crystal & symmetry & theory & states at Fermi level with spin-orbit coupling [per eV per atom] \\
\hline
Bi$_{3}$Se$_{4}$ & Cmmm & r²SCAN+rVV10 & 0.28 \\
Au$_{4}$AgLa & F$\bar{4}$3m & DFT-r2SCAN & 0.49 \\